DFT results

triclinic K6B2AsP3 (P1) by PBEsol → bulk modulus 20 GPa
SrCd2Sn2 (I4/mmm) by HSE06 → computed band gap 0.0 eV
tetragonal BaTiN2 (P4/nmm) by r2SCAN → volume 16 Å³/atom
Y3InS6 (R3) by r2SCAN → electron effective mass 0.89 m_e
ScNb2Pt6Ni3 (C2/m) by HSE06 → density of states within about 0.4 eV of the Fermi level 0.576 states/eV per atom, energy of mixing from ScPt2Ni and NbPt2Ni in the P4/mmm structure -17.85 meV/atom
CsKAuAs (Ama2), on the lattice of RbKAuAs by HSEsol+SOC (remark: without LO-TO splitting) → highest zone-center phonon 228 cm-1
tetragonal AgPtPd2 (P4/mmm), lattice fixed to that of MgPtPd2 by PBEsol → resistivity from phonons at 300 K (in the basal plane) 6.126 μΩ cm, resistivity from phonons at 300 K (along c) 5.418 μΩ cm, electron-phonon coupling constant λ 0.272, electrons' mean free path at 300 K 16.00 nm
CdPbBi2 (I-42d) by HSE06 → density of states within about 0.4 eV of the Fermi level 0.155 states/eV per atom
CdZn4S3Se2 (R3m) by LDA → hole mass (harmonic mean over directions) 0.312 m_e
Co3Ge (Pm-3m) by BLYP → density of states within about 0.4 eV of the Fermi level 1.612 states/eV per atom, spin polarisation near the Fermi level -65.64 %, largest spin moment on one atom 1.071 μB
InAlBSb3 (Cm) by PET-OMAD-S (machine-learned potential) → volume 26 Å³/atom
tetragonal SrIrSn (P4/nmm) by LDA (remark: doubtful: it includes the strain energy of another functional's geometry) → formation energy -0.5 eV/atom